First-principles data

Calculations on In$_7$GaSe$_4$S$_4$ (space group P3m1) (uniaxial [0001] strain of -0.75%) with r2SCAN+D4 yield a computed lowest direct bandgap of 1.010 eV.
With PBE0, we obtain for Hf4SnS3Se7 (space group P3m1) (-0.8% uniaxial strain along [1-100]) a computed lowest direct bandgap of 2.597 eV.
Calculations on Mg$_2$AuInS$_4$ (space group I-42m) ((001) in-plane biaxial strain of +3%, no out-of-plane cell relaxation) with TASK yield a computed lowest direct bandgap of 2.261 eV.
Calculations on Li$_2$AgAsSeS$_3$ (space group Cm) with HSE12 yield a computed lowest direct bandgap of 3.129 eV.
Calculations on HfZr2PtS8 (space group P2/m) with Hartree-Fock yield a computed lowest direct bandgap of 7.649 eV.
With HSE06, we obtain for Ag2ScGaS4 (space group I-42m) a computed lowest direct bandgap of 2.536 eV.
Calculations on Ba$_4$N$_2$S (space group Fd-3m) with HSE06 yield a computed lowest direct bandgap of 1.514 eV.
Calculations on C$_{18}$H$_8$B$_2$N$_4$O$_4$ (space group P-1) (under 2 GPa pressure) with HSEsol yield a computed lowest direct bandgap of 1.456 eV.
With DD-r2SCANH, we obtain for K$_2$OsO$_2$F$_4$ (space group C2/m) a computed lowest direct bandgap of 5.715 eV.
With GLLB-SC, we obtain for W2Mo2SeTe7 (space group P3m1) (+2% uniaxial strain along [1-100], other dimensions held) a computed lowest direct bandgap of 0.525 eV.
Calculations on C$_6$H$_{12}$Bi$_2$O$_8$ (space group P-1) with HSE06+D3 yield a computed lowest direct bandgap of 3.231 eV.
Calculations on MgHg$_5$S$_6$ (space group R32) (in the unit cell of MgHg$_5$Se$_6$) with r²SCAN (remark: doubtful: the gap is so narrow that the bands may be crossed or inverted) yield a computed lowest direct bandgap of 0.127 eV.